Computed values

HSE06 predicts that a lead-for-barium substitution (PbBa) in tetragonal barium titanium oxide (P4mm) (remark: the perfect host is probably unstable at 0 K; a further charge may be stable) has an only stable charge of 0.00 e.

r2SCAN+rVV10 with HSE06 band edges predicts that a calcium-for-gallium substitution (CaGa) in zinc-blende gallium(III) antimonide (F-43m) (remark: a further charge may be stable; this method missed its lab check) has an only stable charge of -1 e.

r2SCAN+rVV10 with HSE06 band edges predicts that a barium-for-lead substitution (BaPb) in rock-salt lead monoselenide (remark: this method missed its lab check) has an only stable charge of 0.00 e.

DD-RSH-CAM predicts that a boron-for-aluminum substitution (BAl) in tetragonal AlInP2 (P-4m2) has an only stable charge of 0.00 e.

r2SCAN+rVV10 with HSE06 band edges gives an iridium-for-arsenic substitution (IrAs) in monoclinic arsenic(III) telluride (Wyckoff letter i, multiplicity 4, bonded to 6 Te, mean bond length 2.87 Å) (remark: a lower state may be missing; this method missed its lab check) an only stable charge of 0.00 e.